{"formula": "Ta4B2O13", "sg": "C2, No. 5", "xc": "GGA-PBE", "theoretical density [g cm⁻³]": 5.67, "formation energy ΔEcp relative to the most competing phases [meV/atom]": 44, "E_coh per atom [eV per atom]": 7.20}
{"formula": "PbK3Sb3", "sg": "Cm, No. 8", "xc": "r2SCAN+rVV10", "theoretical density [g cm⁻³]": 4.32, "formation energy ΔEcp relative to the most competing phases [meV/atom]": 22, "E_coh per atom [eV per atom]": 2.51, "Fermi-level density of states [per eV per atom]": 0.03}
{"formula": "mercury selenide", "sg": "Pnma, No. 62", "measured": "HgSe (tiemannite, F-43m): density = 8.239 g/cm³ (calculated from X-ray cell)", "xc": "r2SCAN+D4", "theoretical density [g cm⁻³]": 8.37, "formation energy ΔEcp relative to the most competing phases [meV/atom]": 35}
{"formula": "perovskite sodium uranate(V)", "measured": "density = 7.2 g/cm³ (orthorhombic CaTiO3 type, X-ray density, X-ray powder diffraction)", "xc": "r2SCAN+U", "theoretical density [g cm⁻³]": 7.27, "formation energy ΔEcp relative to the most competing phases [meV/atom]": -59}
{"formula": "zirconium silicon telluride", "sg": "P4/nmm, No. 129", "measured": "density = 6.309 g/cm³ (tetragonal, X-ray density from lattice parameters)", "xc": "optB86b-vdW", "theoretical density [g cm⁻³]": 6.34, "Fermi-level density of states [per eV per atom]": 0.13}
{"formula": "Cu2La2Br", "sg": "R-3m, No. 166", "xc": "GGA-PBE", "theoretical density [g cm⁻³]": 6.11, "formation energy ΔEcp relative to the most competing phases [meV/atom]": -13, "E_coh per atom [eV per atom]": 4.08, "Fermi-level density of states [per eV per atom]": 0.83}
{"formula": "GeSi3As", "sg": "P-3m1, No. 164", "xc": "r2SCAN+rVV10", "theoretical density [g cm⁻³]": 3.57, "formation energy ΔEcp relative to the most competing phases [meV/atom]": 39, "E_coh per atom [eV per atom]": 4.32}
{"formula": "Cr2MnSe3S", "sg": "Cm, No. 8", "xc": "r²SCAN", "theoretical density [g cm⁻³]": 5.12, "formation energy ΔEcp relative to the most competing phases [meV/atom]": 29, "E_coh per atom [eV per atom]": 3.89}
{"formula": "GaMgLiF6", "sg": "P-31c, No. 163", "xc": "r²SCAN", "theoretical density [g cm⁻³]": 3.95, "E_coh per atom [eV per atom]": 4.55}
{"formula": "tin", "sg": "P6/mmm, No. 191", "measured": "Sn (I41/amd): cohesive energy = 301.3 kJ/mol, or 3.123 eV per atom (0 K); Sn (body-centred tetragonal, I41/amd): density = 7.28 g/cm³", "xc": "r²SCAN", "theoretical density [g cm⁻³]": 7.16, "E_coh per atom [eV per atom]": 3.13, "Fermi-level density of states [per eV per atom]": 0.473}
{"formula": "K4Si5", "sg": "I4, No. 79", "xc": "r²SCAN", "theoretical density [g cm⁻³]": 1.71, "formation energy ΔEcp relative to the most competing phases [meV/atom]": 81, "E_coh per atom [eV per atom]": 3.02}
{"formula": "Ni3Sr2Si3P6", "sg": "R32, No. 155", "xc": "r²SCAN", "theoretical density [g cm⁻³]": 4.04, "E_coh per atom [eV per atom]": 4.22, "Fermi-level density of states [per eV per atom]": 0.302}
{"formula": "iron(II,III) oxide", "sg": "I41/amd, No. 141", "measured": "Fe3O4 (magnetite, Fd-3m): density = 5.2 g/cm³ (synthetic)", "xc": "r2SCAN+U", "theoretical density [g cm⁻³]": 5.02, "formation energy ΔEcp relative to the most competing phases [meV/atom]": 16}
{"formula": "potassium orthostannate", "sg": "P-1, No. 2", "measured": "density = 3.12 g/cm³", "xc": "GGA-PBE", "theoretical density [g cm⁻³]": 2.98, "formation energy ΔEcp relative to the most competing phases [meV/atom]": -111, "E_coh per atom [eV per atom]": 3.64}
{"formula": "Ag2CsI3", "sg": "Cmcm, No. 63", "xc": "r2SCAN+rVV10", "theoretical density [g cm⁻³]": 5.18, "formation energy ΔEcp relative to the most competing phases [meV/atom]": -6, "E_coh per atom [eV per atom]": 2.70}
{"formula": "Fe2Mn3B2", "sg": "Amm2, No. 38", "xc": "r²SCAN", "theoretical density [g cm⁻³]": 7.02, "formation energy ΔEcp relative to the most competing phases [meV/atom]": 79, "E_coh per atom [eV per atom]": 4.67, "Fermi-level density of states [per eV per atom]": 0.52}
{"formula": "L12 Rh3Zr", "xc": "r²SCAN", "theoretical density [g cm⁻³]": 10.95, "formation energy ΔEcp relative to the most competing phases [meV/atom]": -113, "E_coh per atom [eV per atom]": 6.24, "Fermi-level density of states [per eV per atom]": 0.81}
{"formula": "NbAlMg2O6", "sg": "R32, No. 155", "xc": "r²SCAN", "theoretical density [g cm⁻³]": 4.31, "formation energy ΔEcp relative to the most competing phases [meV/atom]": 78, "E_coh per atom [eV per atom]": 6.06}
{"formula": "KCu3Te3", "sg": "Immm", "xc": "r2SCAN+rVV10", "theoretical density [g cm⁻³]": 5.57, "formation energy ΔEcp relative to the most competing phases [meV/atom]": 10, "E_coh per atom [eV per atom]": 3.34, "Fermi-level density of states [per eV per atom]": 0.33}
{"formula": "Pt3NaO6", "sg": "Cmmm, No. 65", "xc": "r²SCAN", "theoretical density [g cm⁻³]": 10.12, "formation energy ΔEcp relative to the most competing phases [meV/atom]": -21, "E_coh per atom [eV per atom]": 4.38, "Fermi-level density of states [per eV per atom]": 0.16}
{"formula": "AlMnNi2", "sg": "Fm-3m, No. 225", "xc": "r²SCAN", "theoretical density [g cm⁻³]": 6.91, "formation energy ΔEcp relative to the most competing phases [meV/atom]": -14, "E_coh per atom [eV per atom]": 4.53, "Fermi-level density of states [per eV per atom]": 0.77}
{"formula": "Tl5Cs2SbF10", "sg": "P4mm, No. 99", "xc": "r2SCAN+rVV10", "theoretical density [g cm⁻³]": 6.74, "formation energy ΔEcp relative to the most competing phases [meV/atom]": 59, "E_coh per atom [eV per atom]": 3.66}
{"formula": "Cr3Si-type PtV3", "xc": "GGA-PBE", "theoretical density [g cm⁻³]": 10.38, "E_coh per atom [eV per atom]": 5.86, "Fermi-level density of states [per eV per atom]": 1.67}
{"formula": "Zr3O", "sg": "P6322, No. 182", "xc": "GGA-PBEsol", "theoretical density [g cm⁻³]": 6.91, "Fermi-level density of states [per eV per atom]": 0.77}